First-principles data

crystal & space group & system & method & result \\
\hline
In$_{3}$Te$_{2}$Se$_{2}$ & C2/m & wavelength: 633, thickness: 10 & PBEsol & least plasma energy over polarisations 2.75 eV; ratio of the second-greatest to the greatest of the three principal plasma energies 0.97; reflectance at 633 nm 36 %; plasmonic quality −ε1/ε2 at 633 nm 0.00; lightness L* 70; redness a* -2 \\
Au$_{2}$Ca$_{5}$ & C2/c & - & r2SCAN+rVV10 & least plasma energy over polarisations 2.82 eV; ratio of the second-greatest to the greatest of the three principal plasma energies 0.92; share of sunlight that a flat surface absorbs 32 %; transmittance of daylight through a film 10 nm thick 46 %; plasmonic quality −ε1/ε2 at 1550 nm 0.92; reflectance at 1550 nm 80 % \\
YB12 & Fm-3m & - & r2SCAN & least plasma energy over polarisations 5.36 eV; ratio of the second-greatest to the greatest of the three principal plasma energies 1; share of sunlight that a flat surface absorbs 52 %; transmittance of daylight through a film 10 nm thick 46 %; plasmonic quality −ε1/ε2 at 633 nm 0.00; reflectance at 633 nm 29 % \\
Pu$_{2}$Si$_{3}$ & Fmmm & wavelength: 555, thickness: 200 & r2SCAN & least plasma energy over polarisations 1.01 eV; ratio of the second-greatest to the greatest of the three principal plasma energies 0.94; reflectance at 555 nm 46 %; plasmonic quality −ε1/ε2 at 555 nm 0.00; lightness L* 73.8; redness a* 0.00 \\
PdRh$_{3}$La$_{6}$ & R3 & wavelength: 633, thickness: 10 & r2SCAN & least plasma energy over polarisations 1.47 eV; ratio of the second-greatest to the greatest of the three principal plasma energies 0.82; reflectance at 633 nm 54 %; plasmonic quality −ε1/ε2 at 633 nm 0.04; lightness L* 79; redness a* -2 \\
Ca2AlTiO5 & Ima2 & - & r2SCAN & least plasma energy over polarisations 0.28 eV; ratio of the second-greatest to the greatest of the three principal plasma energies 1; share of sunlight that a flat surface absorbs 79 %; transmittance of daylight through a film 10 nm thick 96 %; plasmonic quality −ε1/ε2 at 633 nm 0.00; reflectance at 633 nm 5 % \\
Ti$_{4}$O$_{5}$ & I4/m & wavelength: 633, thickness: 10 & r2SCAN & least plasma energy over polarisations 3.03 eV; ratio of the second-greatest to the greatest of the three principal plasma energies 0.45; width of the clear window above the lowest plasmon 0.08 eV; reflectance at 633 nm 78 %; plasmonic quality −ε1/ε2 at 633 nm 1.48; lightness L* 91 \\
GaIn$_{2}$Na & P4/mmm & wavelength: 633, thickness: 10 & PBEsol & least plasma energy over polarisations 8.73 eV; ratio of the second-greatest to the greatest of the three principal plasma energies 0.98; reflectance at 633 nm 87 %; plasmonic quality −ε1/ε2 at 633 nm 2.33; lightness L* 95; redness a* 0.00 \\
Ti$_{4}$O$_{3}$N & Pm$\bar{3}$m & - & r2SCAN & least plasma energy over polarisations 6.51 eV; ratio of the second-greatest to the greatest of the three principal plasma energies 1; share of sunlight that a flat surface absorbs 17 %; transmittance of daylight through a film 10 nm thick 40 %; plasmonic quality −ε1/ε2 at 633 nm 1.93; reflectance at 633 nm 82 % \\
Ni2GaS3 & Cc & wavelength: 633, thickness: 10 & PBEsol & least plasma energy over polarisations 2.56 eV; ratio of the second-greatest to the greatest of the three principal plasma energies 0.98; mean ε2 of the transitions between bands from 800 to 2500 nm 23.7 \\
SnAsTe3 & R3m & wavelength: 633, thickness: 10 & r2SCAN & least plasma energy over polarisations 3.88 eV; ratio of the second-greatest to the greatest of the three principal plasma energies 0.98; reflectance at 633 nm 64 %; plasmonic quality −ε1/ε2 at 633 nm 0.04; lightness L* 86; redness a* -1 \\
Sc$_{5}$P$_{3}$ & P6$_{3}$/mcm & wavelength: 520, thickness: 10 & r2SCAN+rVV10 & least plasma energy over polarisations 2.11 eV; ratio of the second-greatest to the greatest of the three principal plasma energies 0.67; reflectance at 520 nm 32 %; plasmonic quality −ε1/ε2 at 520 nm 0.00; lightness L* 67; redness a* 8 \\
pyrochlore Ru$_{2}$Bi$_{2}$O$_{7}$ & - & wavelength: 633, thickness: 10 & PBEsol & least plasma energy over polarisations 1.04 eV; ratio of the second-greatest to the greatest of the three principal plasma energies 1; width of the clear window above the lowest plasmon 0.08 eV; reflectance at 633 nm 27 %; plasmonic quality −ε1/ε2 at 633 nm 0.37; lightness L* 43 \\
Ho$_3$SnTe$_2$ & C2/m & - & r2SCAN & least plasma energy over polarisations 3.77 eV; ratio of the second-greatest to the greatest of the three principal plasma energies 1; share of sunlight that a flat surface absorbs 60 %; transmittance of daylight through a film 10 nm thick 39 %; plasmonic quality −ε1/ε2 at 633 nm 0.00; reflectance at 633 nm 37 % \\
Mn3Al2B2 & P2/m & wavelength: 532, thickness: 10 & r2SCAN & least plasma energy over polarisations 1.88 eV; ratio of the second-greatest to the greatest of the three principal plasma energies 0.89; reflectance at 532 nm 48 %; plasmonic quality −ε1/ε2 at 532 nm 0.00; lightness L* 75; redness a* 1 \\
Y3IrGa3 & Cmcm & wavelength: 633, thickness: 10 & r2SCAN & least plasma energy over polarisations 2.09 eV; ratio of the second-greatest to the greatest of the three principal plasma energies 0.69; reflectance at 633 nm 53 %; plasmonic quality −ε1/ε2 at 633 nm 0.20; lightness L* 75; redness a* 2 \\